{"compound": "Fe6Si", "space_group": "R-3m", "system": "spins ferromagnetic", "method": "DFT-r2SCAN", "formation energy [eV/atom]": -0.14}
{"compound": "N5OV6", "space_group": "I4/mmm", "method": "rMS-RPBEl", "formation energy [eV/atom]": -0.68}
{"compound": "OPbTi3", "space_group": "Pm-3m", "method": "DFT-PBEsol", "formation energy [eV/atom]": -1.09}
{"compound": "Ag2Al5Ta", "space_group": "I4/mmm", "method": "DFT-PBEsol", "formation energy [eV/atom]": -0.15}
{"compound": "Bi4CdPd3Sr2", "space_group": "P-4m2", "method": "MS-B86bl", "remark": "doubtful: it includes the strain energy of another functional's geometry", "formation energy [eV/atom]": -0.57}
{"compound": "Na2TeO4 (sodium tellurate(VI))", "space_group": "I4/mmm", "method": "DFT-r2SCAN", "formation energy [eV/atom]": -1.53, "lab value": "Na2TeO4 (phase not stated): formation enthalpy -313 kcal/mol (298 K)"}
{"compound": "BiNi2O8Sb", "space_group": "Imm2", "method": "DFT-r2SCAN", "formation energy [eV/atom]": -1.11}
{"compound": "C2Co4FeRuSc2", "space_group": "I4/mmm", "method": "PET-OMat-S (machine-learned potential)", "formation energy [eV/atom]": -0.30}